Simulation summary

r²SCAN+rVV10 run on triclinic BiCuO6V (space group P-1, triclinic) finished: theoretical VBM–CBM gap = 0.3 eV
r2SCAN run on triclinic BF6Rh (space group P-1, triclinic) finished: theoretical VBM–CBM gap = 2.2 eV
HSE06 run on BaCuGaP2 (space group P21/c) finished: theoretical VBM–CBM gap = 0.8 eV
r2SCAN run on cubic Be16CoFe3Si4 (space group P-43m, cubic) finished: theoretical VBM–CBM gap = 0.0 eV